Calculated properties

Ni (No. 225), in tension along [100], other stresses relaxed by DFT-PBEsol (remark: past the first instability in PBEsol) -> d(Ni–Ni) (most elongated Ni–Ni bond, tensile strain ε = 15%) 2.597 angstrom, d(Ni–Ni) (most elongated Ni–Ni bond, tensile strain ε = 17.5%) 2.625 angstrom, d(Ni–Ni) (most elongated Ni–Ni bond, tensile strain ε = 20%) 2.654 angstrom, d(Ni–Ni) (most elongated Ni–Ni bond, tensile strain ε = 22.5%) 2.685 angstrom, d(Ni–Ni) (most elongated Ni–Ni bond, tensile strain ε = 25%) 2.716 angstrom, d(Ni–Ni) (most elongated Ni–Ni bond, tensile strain ε = 27.5%) 2.748 angstrom